With r2SCAN, we obtain for Mg2ScNbO6 in R3 (remark: without LO-TO splitting) a highest zone-center phonon of 773 cm⁻¹. Calculations on La2Si3O9 in C2/m with HSE06 yield an electronic permittivity of 3.53, a refractive index of 1.88, a birefringence of 0.062, a reflectance below the gap of 0.093 and an electronic polarisability of 17.2 Å³ per formula unit.